AM05 gives tetragonal Pb₃SeTe₂ (110) (space group I4/mmm, #139) (9.5 Å slab) (remark: doubtful: it includes the strain energy of another functional's geometry) a specific surface energy of 0.23 J/m2. DFT-PBEsol predicts that the (11-20) surface of CoPtNi (space group P3m1) (5.2 Å film) has a specific surface energy of 2.37 J/m2. r2SCAN+D3(BJ) gives tetragonal cadmium mercury selenide CdHg₄Se₅ (100) (space group I4̄m2, #119) (4.4 Å slab) (remark: doubtful: it includes the strain energy of another functional's geometry) a specific surface energy of 0.28 J/m2. EAM (force field) gives face-centered cubic ruthenium (001) (13.1 Å slab) a specific surface energy of 2.87 J/m2.